Computed values

Nb4GaSnC2 (No. 187) by r2SCAN => reflectivity (450 nm) 51 %, reflectivity (550 nm) 48 %, reflectivity (633 nm) 46 %, reflectivity (650 nm) 46 %
NbNiB3 (No. 63) by r2SCAN => reflectivity (450 nm) 51 %, reflectivity (550 nm) 56 %, reflectivity (633 nm) 54 %, reflectivity (650 nm) 53 %